DFT results

| crystal | space group | system | method | remark | result |
|---|---|---|---|---|---|
| MnAg10 | C2/m | - | r²SCAN | - | DOS within ~0.4 eV of EF 0.275 states/eV per atom; spin polarisation of the electronic states near the Fermi level -9.59 %; largest atomic spin magnetic moment 4.224 Bohr magnetons |
| Ag2CuNTe4 | P-42c | - | GGA-PBEsol | - | DOS within ~0.4 eV of EF 0.484 states/eV per atom; E − E(I-4 ordering) 5.183 meV per atom |
| Cr2CN | Pmmn | - | TPSS | - | DOS within ~0.4 eV of EF 0.521 states/eV per atom |
| Ga6AsBi5 | R3 | - | GGA-PBEsol | - | DOS within ~0.4 eV of EF 0.108 states/eV per atom |
| Fe7Pd9 | I4/mmm | - | TM | not the ground state | DOS within ~0.4 eV of EF 0.947 states/eV per atom; spin polarisation of the electronic states near the Fermi level -6.56 %; largest atomic spin magnetic moment 2.962 Bohr magnetons |
| PtAuAg10 | Cm | +1.6% uniaxial deformation along [010] | r²SCAN | - | DOS within ~0.4 eV of EF 0.277 states/eV per atom; strain energy per atom 1.864 meV per atom; tension-positive uniaxial stress 2.155 GPa |
| Nb3Ru5Ni4 | Pmmm | -2% (100) biaxial strain | GGA-PBEsol | - | DOS within ~0.4 eV of EF 0.827 states/eV per atom; strain energy per atom 13.69 meV per atom; mean biaxial stress (tension positive) -8.542 GPa |
| Sr4Ru2CoNiSi4 | P1 | - | GGA-PBEsol | - | DOS within ~0.4 eV of EF 0.615 states/eV per atom; E − E(I-42m ordering) 3.082 meV per atom |